Calculated properties

Bi4MgO9 (P2/c); r²SCAN; density 8.38 g/cm³; energy above competing phases 68 meV/atom; cohesive energy 3.90 eV/atom